{"formula": "MgY4Ga3", "sg": "P4/mmm", "case": "Cd substituting for Mg, 1 in 4", "xc": "r²SCAN", "lattice parameter a [Å]": 5.101, "unit cell dimension c [Å]": 7.229, "average distance from the impurity site to the 8 nearest atoms [Å]": 3.131, "volume change per atom [%]": -0.103}
{"formula": "Sc2Zn3Si", "sg": "Fmmm", "xc": "r²SCAN", "density of states N(E) averaged over approximately E_F ± 0.4 eV [states/eV per atom]": 0.511}
{"formula": "ytterbium oxybromide", "sg": "P4/nmm", "case": "2D sheet, 3 layers", "xc": "sX-LDA", "cleavage energy E_cl [J/m^2]": 0.11}
{"formula": "WCr4Ga", "sg": "F-43m", "case": "lead dopant on a gallium site (Pb_Ga), 1 in 4", "xc": "PET-OMat-S (machine-learned potential)", "energy of substitution [eV]": 2.13}
{"formula": "MnAuO3", "sg": "P-1", "xc": "HSE06", "remark": "not the ground state", "lattice parameter a [Å]": 4.550, "unit-cell parameter b [Å]": 5.910, "unit cell dimension c [Å]": 4.942}
{"formula": "RuNi4Al5", "sg": "C2/m", "case": "(100) surface plane, 11.8 Å film", "xc": "r²SCAN", "WF [eV]": 4.34}
{"formula": "ordered GeSe0.5Te0.5", "case": "lithium dopant on a germanium site (Li_Ge) (3-fold site) in a sheet, 5.56% Li", "xc": "PBEsol", "remark": "doubtful", "WF [eV]": 4.38}
{"formula": "Hf8B3C5", "sg": "I4/mmm", "xc": "MACE-MPA-0 (machine-learned potential)", "isotropic shear modulus μ (Hill approximation) [GPa]": 144.0, "modulus of elasticity (Hill average) [GPa]": 356.4, "largest normal-mode wavenumber at the simulation cell's Brillouin-zone center [cm⁻¹]": 596.7, "HfC–HfB mixing energy (Fm-3m endmembers as reference) [meV/atom]": 47.36, "Poisson's ratio (Voigt–Reuss–Hill average)": 0.237, "longitudinal wave velocity of the polycrystalline aggregate [km s⁻¹]": 5.926}